1. Au2Ge2BiSb (space group Pm): TPSS DOS within ~0.4 eV of E$_{F}$ 0.461 states/eV per atom
2. Al$_{2}$GaAs$_{3}$ (space group I$\bar{4}$m2), -1% uniaxial strain along [001]: PET-MAD-S 1.6 (machine-learned potential) volume per atom 22.8 Å3/atom
3. MgCuSn (space group F-43m): DFT-LDA DOS within ~0.4 eV of E$_{F}$ 0.347 states/eV per atom
4. ordered ScIn$_{0.5}$Ga$_{0.5}$S$_{3}$ (space group Pm): r2SCAN+D3(BJ) volume per atom 23.6 Å3/atom
5. NbNiAl2 (space group Pmmn): N12 DOS within ~0.2 eV of E$_{F}$ 0.575 states/eV per atom
6. Pb7S5Se2 (space group R-3m): HSE volume per atom 27.4 Å3/atom
7. In4NP3 (space group Pmm2): r2SCAN+SOC volume per atom 22.8 Å3/atom
8. Al$_{5}$Ni$_{4}$Ti (space group P4/mmm): DFT-LDA volume per atom 12.2 Å3/atom
9. SnScTe (space group P4/nmm), +1% biaxial strain in the (001) plane: GGA-PBEsol (001) out-of-plane strain -0.657 %
10. CuGePSe (space group R3m): PET-OMat-S (machine-learned potential) (remark: without LO-TO splitting) maximum zone-center phonon frequency (no LO-TO splitting) 345 1/cm
11. CuAuBa$_{2}$ (space group R3m): PET-OMAD-S (machine-learned potential) wavenumber of the lowest-lying optical phonon at the Brillouin zone centre (negative if imaginary) 49.11 1/cm
12. NbMo$_{2}$VC$_{4}$ (space group Cmmm): HSE calculated energy gap 0.00 eV